Calculated properties

r2SCAN+rVV10 run on slab of hexagonal wurtzite Al₀.₈₆B₀.₁₄N(0001) in contact on both sides with the N-terminated surface of short-circuited WN(0001) electrodes, 8 cation planes thick, ordered alloy with zigzag chains of the rarer cation, NiAs-type WN strained to fit the film, abrupt single-domain model, planes counted from the interface that the polarization points away from (remark: not checked against measurements; the electrode is strained by up to 5.5%; an electrode reconstructed) finished: layer-averaged cation Bader charge (cation layer 7) = 2.36 e, layer-averaged cation Bader charge (cation layer 8) = 2.39 e
rev-vdW-DF2 run on diffusion of the Si vacancy along the coincidence interface of tetragonal MoSi2(110) with two sheets of graphene, matched at 4:13 surface cells, rotated by 13.9°, graphene strained by 2.1% and 1.8% (remark: the same calculation in r2SCAN missed its lab check; an idealized interface) finished: migration barrier in the easiest direction minus the bulk's, plus the segregation energy = -1.07 eV
r2SCAN ΔSCF run on hexagonal lanthanum sesquioxide, V_O-Hf_La pair, charge +1, on the O site with 6 La at 2.73 Å, atom: O with 1 Hf at 2.04 Å and 3 La at 2.43 to 2.48 Å, 2.0 Å from the defect (remark: such values missed their lab check) finished: O 1s core-level shift relative to the same site in the perfect crystal = 0.45 eV, O 1s core-level binding energy shift relative to the average over O sites in the perfect crystal = 0.58 eV, initial-state term of ΔE_B(O 1s) (defective minus perfect crystal, same site) = 0.43 eV, final-state contribution to the O 1s core-level shift relative to the same site in the perfect crystal = 0.02 eV
transition-state theory on r2SCAN+rVV10 run on isolated Mn adatom on Al(100) (remark: this method missed its lab check on barriers; the prefactor is assumed, and may be tenfold off) finished: exchange rate per path with a surface atom at 25 °C = 5.1e+07 s⁻¹, exchange rate per path with a surface atom at 100 °C = 5.3e+08 s⁻¹, exchange rate per path with a surface atom at 250 °C = 7.8e+09 s⁻¹, exchange rate per path with a surface atom at 400 °C = 3.5e+10 s⁻¹
G0W0@ωB97X-D3(BJ)//ωB97X-D3(BJ) run on gaseous Ga(NCO)2, name: bis(isocyanato)gallium (remark: not checked against measurements) finished: binding energy of occupied level 7, counted from the highest, with levels of like energy grouped = 16.4 eV, binding energy of occupied level 8, counted from the highest, with levels of like energy grouped = 17.3 eV, binding energy of occupied level 9, counted from the highest, with levels of like energy grouped = 17.8 eV, binding energy of occupied level 10, counted from the highest, with levels of like energy grouped = 18.8 eV, binding energy of occupied level 11, counted from the highest, with levels of like energy grouped = 27.7 eV, binding energy of occupied level 12, counted from the highest, with levels of like energy grouped = 29.0 eV
HISS run on cubic Sc2O3 [Ia-3], vacancy of Sc, on the Sc site with 6 O neighbours at a mean 2.12 Å, net spin 0 μB at charge +1 and 1 μB at charge 0 (remark: the spin is unsure; may be a broken-symmetry spin state) finished: mass-weighted displacement ΔQ between charge states +1 and 0 = 2.12 amu^½ Å, max. atomic displacement, +1/0 = 0.18 Å
B3LYP-D4/C-PCM run on Ge–O bond cleavage in Ge(OGeH₃)(OH)₂-OGeH₃ (a cluster model of GeO₂) by H₂O₂ in aqueous solution with the reagent's O–O bond left intact, 3 further explicit waters, etchant at 1 mol/L, associative path (remark: this method missed its lab check) finished: free energy difference at 25 °C between the two points that fix the ωB97M-V barrier (upper minus lower) = 53.5 kJ mol⁻¹
r2SCAN meta-GGA run on a-GaZnO (Ga:Zn = 1:2), Ga atom (bonded to 4 O; 3.67 Å from the defect) at interstitial H (charge -1; as H on metal; nearest metals Zn at 1.6 Å, Zn at 1.7 Å, Ga at 2.5 Å, Zn at 2.9 Å and Zn at 2.9 Å) (remark: not checked against measurements; a learned potential made the glass; usually not the lowest form at this charge; includes a lasting rearrangement of the glass; without the cell's charged background, about 0.2 eV higher per unit of positive charge; with the core hole its sign may differ) finished: initial-state chemical shift of the Ga 1s binding energy from its mean in the defect-free film = -0.06 eV, initial-state ΔBE(Ga 1s) vs. the same atom without the defect = 0.03 eV
HSE06 hybrid DFT run on zinc-blende gallium(III) antimonide, point defect Sb_Ga, net spin 0 μB at charge +2 and 1 μB at charge +1 (remark: from an extrapolated curve; such barriers missed their lab check, and real ones can be far lower) finished: ΔE_b for electron capture, q = +2 (classical, from potential energy curves along the configuration coordinate) = 0.37 eV
RPBE run on Mo (molybdenum) [Im3̄m, No. 229], ordered alloy with Sc substituting for 1 of 16 Mo atoms, neutral Mo15Sc cell of symmetry Pm-3m, in tension along [100], other stresses relaxed (remark: not checked against measurements; earlier instabilities weren't tested) finished: theoretical tensile strength, taken at the first true-stress peak = 25.0 GPa, engineering tensile strain at peak stress = 13.2 %, Δσ_ideal/σ_ideal(pure host) = -8.8 %
r2SCAN meta-GGA run on Mn substituting for Al at the Σ5 (210)[001] symmetric tilt grain boundary in CsCl-type RuAl, substituting for Al 1.0 Å from the boundary plane, one solute atom per 1.19 nm² (remark: not checked against measurements) finished: segregation energy E_seg (zero: solute substituting in bulk RuAl, negative: bound) = 0.11 eV
r2SCAN on r2SCAN+rVV10 geometries run on bare m-HfO₂(1̄11) surface, Cl atom (in Cl3Si; bonded to Si, and to Hf of the surface; Cl-Si 2.22 Å, Cl-surface Hf 2.67 Å) of the adsorbed product of the step SiCl3* → SiCl2* + Cl* (earlier: Si2Cl6 dissociates at its bond to SiCl3; SiCl3 = trichlorosilyl), coverage 0.76 per nm² (remark: the product may have lower forms) finished: Q_Bader of Cl (ground state) = -0.73 e, Bader atomic charge q(Cl) in the core-hole final state, hole charge counted = -0.03 e, screening electrons gained by the adsorbate with the core hole (Bader count, which overstates charge transfer) = 0.20
PBEsol ΔSCF on HSE06 geometries run on nitrided GeO2 on Ge(001), added P atom (bonded to 3 O at 1.60 to 1.64 Å; 5.1 Å into the amorphous GeO2 from the interface) at a Ge dangling bond (backed by three O) with P in place of the Ge (charge 0; 5.1 Å into the amorphous GeO2 from the interface) in a stack (remark: atoms' shifts narrowly missed their lab check; one small model of the interface) finished: P 2p3/2 BE (vs. Ge VBM, calibrated to one measured peak) = 132.10 eV
PW6B95-D3(BJ)//ωB97X-D3(BJ) run on post-reactive complex in the gas-phase reaction of W(CH₃O)₂F₄ with CH₃OH to give W(CH₃O)₃F₃ and HF, singlet (remark: not checked against measurements) finished: relative enthalpy at 298 K (vs. separated reactants) = -26.9 kJ mol⁻¹
r2SCAN molecular dynamics run on bare Ru(0001) slab, one impact of a neutral 50 eV Ar atom, incident along the normal, aimed at a point 0.1 Å from the middle of the widest gap between the top atoms, on a line that passes 1.46 Å from Ru at the top and 1.58 Å from Ru at the top, slab at 0 K, depths below the host's highest atom, negative above it (remark: one trajectory, not a mean) finished: slab kinetic energy at 0.8 fs = 0.00 eV, slab kinetic energy at 5 fs = 0.00 eV, slab kinetic energy at 9.2 fs = 0.00 eV, slab kinetic energy at 13.4 fs = 0.00 eV, slab kinetic energy at 17.8 fs = 0.05 eV, slab kinetic energy at 22.6 fs = 1.13 eV
PBE0-D3(BJ)/SMD//B3LYP-D4 run on aqueous-phase HF₂⁻ attack cleaving the Zr–N linkage of the ZrF₃-NH₂ cluster representing an oxidized zirconium nitride surface, 3 further explicit waters, etchant at 1 mol/L, a path on which the metal first binds the new group (remark: this method missed its lab check; includes the metal's uptake of water; the metal may hold too few waters) finished: G(product complex) − G(separated reactants) at 25 °C = -193.5 kJ mol⁻¹
HSE06 hybrid DFT run on wurtzite zinc monoxide, V_O-Si_Zn pair, net spin 1 μB at charge +3 and 0 μB at charge +2 (remark: one charge is never the lowest (negative U); the pair isn't bound at some charges; such barriers missed their lab check, and real ones can be far lower) finished: Marcus electron-capture barrier, q = +3 = 0.03 eV, classical barrier for hole capture at charge state +2 (configuration-coordinate diagram) = 0.01 eV, Marcus barrier for valence-band hole capture by the +2 charge state = 0.01 eV
r2SCAN+rVV10 run on a shorted capacitor of polar (Pca21) HfO2 (111) between Ru(0001) electrodes, 6 cation planes thick, hcp Ru strained to fit the film, abrupt single-domain model, polarization counted from cubic fluorite, with 1/2 N added for each outermost cation at its top interface, polarized away from the top interface (remark: not checked against measurements) finished: zero-field out-of-plane polarisation of the structure at the film centre, referenced to the cubic fluorite phase = 30.2 μC cm⁻², D at the film center = 29.7 μC cm⁻², out-of-plane strain ε_zz in the middle of the film (vs. bulk at the same in-plane lattice constants) = 0.1 %, average out-of-plane polar cation–anion displacement in the bulk = 0.17 Å
r2SCAN meta-GGA run on amorphous 3:2:1 indium-gallium-zinc oxide, O atom (neighbours Ga at 1.83 Å (which has 4 O), In at 2.08 Å (5 O), In at 2.23 Å (6 O); 2.41 Å from the defect) at an O vacancy holding one H (charge -1; as H on metal; the missing O was bonded to 2 In and 2 Ga; nearest metals Ga at 1.7 Å, Ga at 1.9 Å, In at 2.9 Å, In at 3.4 Å and In at 3.4 Å) (remark: such values missed their lab check; a learned potential made the glass; it may ionize in a larger cell; metals trap two of the electrons, and in HSE06 such forms are almost never as stable as charge +1; includes a lasting rearrangement of the glass) finished: ¹⁷O C_Q = 5.59 MHz, asymmetry parameter η of the electric field gradient tensor = 0.33
CCSD(T)//ωB97X-D3(BJ) run on gas-phase dissociative ionization e⁻ + SiCl2(NHtBu) → SiCl2 + NHtBu⁺ (rearranged) + 2 e⁻ (remark: not checked against measurements) finished: reaction threshold energy from thermochemistry at 0 K = 7.59 eV
LAK on r2SCAN geometries run on amorphous In-Ga-Zn oxide (In:Ga:Zn = 4:1:1), O atom (bonded to 3 In; 3.20 Å from the defect) at an O vacancy (charge +2; the missing O was bonded to 4 In; nearest metals In at 2.2 Å, In at 2.5 Å, In at 2.5 Å, In at 2.6 Å and In at 3.1 Å) (remark: such values missed their lab check; a learned potential made the glass) finished: ¹⁷O C_Q = 3.71 MHz
binary-encounter-Bethe (BEB) theory on G0W0 levels//ωB97X-D3(BJ) run on gaseous Al(tBu), name: (tert-butyl)aluminium (remark: this method missed its lab check) finished: maximum total EI cross section = 16.1 Å²
HSE06 on r2SCAN+rVV10 geometries run on Er-doped polar orthorhombic Hf₀.₅Zr₀.₅O₂ (Pca2₁) with Er on 6.25% of cation sites and charge-compensating vacancies on 1.56% of O sites, (111) film at 0% biaxial strain, one quasi-random Hf15Zr15Er2O63 cell, uniform polarization reversal through the tetragonal structure (remark: 4f levels left out) finished: calculated E_gap (at the transition state) = 5.32 eV
r2SCAN meta-GGA run on gallium on the arsenic site near the interface of Al₂O₃ on cation-terminated In₀.₅Ga₀.₅As(001), 0.7 Å into the In0.5Ga0.5As from interface 2, the lower cation-terminated (001) face of In0.5Ga0.5As against Al2O3, at a site bonded to 2 Ga + 2 In (remark: one site in one model; includes a wider rearrangement of the stack; not converged with the cell's size; its depth differs with its charge; the same calculation in HSE06 missed its lab check) finished: effective U for charge state -1 = -0.26 eV